## amorphous HfO2 on amorphous InGaZn4O7, O atom (bonded to 1 Ga at 1.88 Å, 2 Zn at 1.97 to 2.02 Å and 1 Hf at 2.30 Å; 2.6 Å from the defect's centre; 0.8 Å into the amorphous InGaZn4O7 from the interface) at an O vacancy with added F (charge +1; 1.8 Å into the amorphous HfO2 from the interface) in a stack
r2SCAN ΔSCF on HSE06 geometries results
remark: atoms' shifts narrowly missed their lab check; one small model of the interface
XPS binding-energy shift of O 1s from the same atom's defect-free value: 0.31 eV

## a shorted capacitor of polar (Pca21) Hf0.5Zr0.5O2 (001) between N-ended TiN(111) electrodes, 8 cation planes thick, ordered alloy, rock-salt TiN strained to fit the film, abrupt single-domain model, polarization counted from cubic fluorite, with 1 O removed for each outermost cation at its top interface, polarized away from the top interface
r2SCAN+rVV10 results
remark: not checked against measurements
P⊥(mid-film)/P⊥(bulk): 134 %

## beta-Si3N4 in P63/m, Hf on Si's site next to Mg on Si's site, charge -1, spin 1/2, about Cs symmetry, nucleus: N with 3 Si at 1.72 to 1.74 Å, 2.73 Å from the atom with the most spin, mean of 2 alike
HSE06 hybrid DFT results
¹⁴N principal hyperfine coupling constant (smallest in magnitude): 0.48 MHz
principal component of A(¹⁴N) with the second-largest magnitude: 0.51 MHz
principal ¹⁴N hyperfine coupling constant of largest magnitude: 4.36 MHz
core spin-polarisation contribution to the ¹⁴N Fermi contact term: -1.06 MHz

## Si2N2O with an amorphous structure, reaction Si-N + CH3OH → Si-OCH3 + H-N of one molecule with one Si-N bond, at one 1.75 Å bond picked as typical, with the attacked Si bonded to 1 O and 3 N, and the leaving N to 3 Si at angles of 87° and 134° to the bond
rev-vdW-DF2 on r2SCAN+rVV10 geometries results
remark: barely checked against measurements; a learned potential made the glass; other bonds change too; probably about 0.2 eV too low, to judge by coupled cluster on molecules; includes the molecule's move from another atom, where it may react more easily; the attacked bond doesn't fully break
activation energy relative to the molecule's lowest-energy state next to the bond: 3.28 eV